Simulation summary

At the r²SCAN level, Hf3Zr in Pm-3m shows an atomic volume of 22.7 Å³/atom.

According to SOGGA, MgPt2In in P4/mmm (remark: without LO-TO splitting) has a top zone-centre optical mode of 328 cm-1.

At the DSH level, SrSnSO6 in P312 shows a computed energy gap of 6.60 eV.

According to PBEsol, CsNaLiP in R3m has a Voigt–Reuss–Hill shear modulus of 6.91 GPa, a Hill-averaged Young's modulus of 18.00 GPa, a C11 of 42.06 GPa, a C12 of 8.91 GPa, a C13 of 6.56 GPa and a C33 of 19.16 GPa.

At the MACE-MPA-0+D3(BJ) (machine-learned potential) level, Cs2PbZn2O4 in C2/m shows a frequency of the lowest Γ-point optical mode (negative values denote imaginary frequencies) of -38.29 cm-1.

According to PBEsol, Ta2NbAsN2 in Amm2 has a Debye temperature derived from elastic moduli of 532.9 K.

According to MACE-MPA-0 (machine-learned potential), KLi4NBr2 in R-3m has an atomic volume of 18.1 Å³/atom.

At the WC level, Ca2MgSbBi in Cmc21 shows a computed energy gap of 0.00 eV.

According to r²SCAN, Ru5Cu3 in Amm2 has an electron-phonon coupling constant λ of 0.734 and an electron MFP at 300 K of 1.906 nm.

According to PET-OMat-S+D3(BJ) (machine-learned potential), SrGaAlTe4 in P4/nbm (remark: without LO-TO splitting) has a top zone-centre optical mode of 327 cm-1.

At the r²SCAN level, NiAs-type aluminum phosphide in P63/mmc (remark: without LO-TO splitting) shows a top zone-centre optical mode of 458 cm-1.

According to PET-MAD-S 1.6 (machine-learned potential), MoV2C2 in R-3m (in the unit cell of ZrV2C2) (remark: without LO-TO splitting) has a top zone-centre optical mode of 599 cm-1.